First-principles data

Task: estimate the r2SCAN (Freysoldt) result for three-coordinated O vacancy next to Ta and Sr dopants in HfO₂ (Δμ(O) = −2 eV).
Answer: trap depth E_t for the first electron 1.47 eV, photoionization energy of the first trapped electron 2.70 eV, U parameter of the defect centre 0.422 eV and E_b 2.22 eV